According to SevenNet-0 (machine-learned potential), ZrWO4 [I41/amd] has a bulk modulus B<sub>0</sub> of 192 GPa.

According to r²SCAN, SrTiN<sub>2</sub>O<sub>8</sub> [C2/c] (-3.6% (100) biaxial strain, out-of-plane dimension fixed) (remark: doubtful) has a m<sub>e</sub>* of 3.20 m_e.

At the MACE-MPA-0 (machine-learned potential) level, BaSrMg2Si2 [P4mm] (-3.6% uniaxial strain along [100]) shows an E(ε) − E(0) of 7.551 meV per atom and a uniaxial stress (+ tensile, − compressive) of -2.421 GPa.

At the GGA-PBEsol level, YPt2B2C [I4/mmm] (+2% uniaxial strain along [001], other dimensions held) shows a density of states within about 0.2 eV of the Fermi energy of 0.372 states/eV per atom, an E(ε) − E(0) of 6.009 meV per atom and a uniaxial stress (+ tensile, − compressive) of 7.478 GPa.

At the BLYP level, K2SiH6 [Fm-3m] shows a formation energy of -0.2 eV per atom.

According to PET-OMat-S (machine-learned potential), VCu<sub>2</sub> [Immm] has an atomic volume of 12 Å³/atom.

According to LDA (VWN), PdNi<sub>2</sub>AuIn<sub>2</sub> [Cmmm] has a calculated electronic band gap of 0.0 eV.

According to r2SCAN+D3(BJ), ordered HgSe<sub>0.75</sub>S<sub>0.25</sub> [Cc] has an atomic volume of 27 Å³/atom.

At the r²SCAN level, Sc<sub>3</sub>BiN [Pm-3m] (lattice parameters set to Sc<sub>3</sub>InN values) shows a ν<sub>VRH</sub> of 0.292, a longitudinal sound velocity v<sub>l</sub> (polycrystalline) of 5.371 km s⁻¹, a transverse elastic wave velocity in the polycrystal of 2.911 km s⁻¹ and an elastic Debye temperature θ<sub>D</sub> of 371.2 K.

According to HSE06, SrAg<sub>6</sub>As<sub>2</sub> [P4/mmm] (pressure: 3 GPa) has a density of states within about 0.2 eV of the Fermi energy of 0.227 states/eV per atom.

At the r²SCAN level, Sc4As3S [Cmmm] shows a formation energy of -1.8 eV per atom.

According to PET-OMat-S (machine-learned potential), Ti<sub>2</sub>Mo<sub>5</sub>Co [Pmmm] ([100] axis strained uniaxially by +3%) has an E(ε) − E(0) of 9.316 meV per atom and a uniaxial stress (+ tensile, − compressive) of 6.397 GPa.

At the MACE-MPA-0 (machine-learned potential) level, HgIrBa2N [P4/mmm, no. 123] shows an atomic volume of 28 Å³/atom.

According to GLLB-SC, CBr3F [Pnma] (at 6 GPa) (remark: doubtful) has a harmonic average of the effective mass of holes over crystal directions of 1.543 m_e.

According to GGA-PBEsol, AlB<sub>3</sub>N<sub>3</sub>P [Amm2] has a density of states within about 0.2 eV of the Fermi energy of 0.167 states/eV per atom.

According to r2SCAN+rVV10, Pt<sub>2</sub>NiAl<sub>3</sub> [R3m] has an atomic volume of 16 Å³/atom.

According to LDA (VWN), Ba6ZrO8 [Fm-3m] has a calculated lowest direct bandgap of 2.600 eV.

According to r²SCAN, Pb4Se3Te [Pmmm] has an energy relative to the ordered Imm2 structure of -2.845 meV per atom.

At the r²SCAN level, HgPb2SnS4 [C2/m] (remark: doubtful) shows a one-third of the trace of the high-frequency dielectric tensor of 19.12 and a static refractive index n(0) averaged over directions of 4.372.

At the MACE-MPA-0 (machine-learned potential) level, Ba<sub>2</sub>Cd<sub>2</sub>As<sub>2</sub>O [I4/mmm] shows an isotropic shear modulus μ (Hill approximation) of 20.51 GPa, a VRH Young's modulus of 53.53 GPa, a C<sub>11</sub> of 74.91 GPa, a C<sub>12</sub> of 50.91 GPa, a C<sub>13</sub> of 22.17 GPa and a C<sub>33</sub> of 75.14 GPa.

According to PBEsol+D3(BJ), CsICl<sub>6</sub> [R-3] ((0001)-plane biaxial strain: -4.5%) has an atomic volume of 26 Å³/atom.

According to LDA, ZrNi2SiGe [I4mm] (remark: doubtful: it includes the strain energy of another functional's geometry) has a formation energy of -0.8 eV per atom.

At the HSE06 level, CoNi<sub>3</sub>In<sub>2</sub> [Cm] (remark: doubtful: it includes the strain energy of another functional's geometry) shows a formation energy of 0.0 eV per atom.

According to r²SCAN, MnAl6Ga2 [P-62m] (remark: without LO-TO splitting) has a highest optical phonon frequency at Γ of 335 cm^-1.